{"formula": "Fe1 Ge1 Te3", "sg": "Cc", "xc": "r²SCAN+rVV10", "mean atomic volume [A^3/atom]": 30.4}
{"formula": "ScZn2Ge3", "sg": "P3m1", "xc": "r²SCAN", "mean atomic volume [A^3/atom]": 19.3}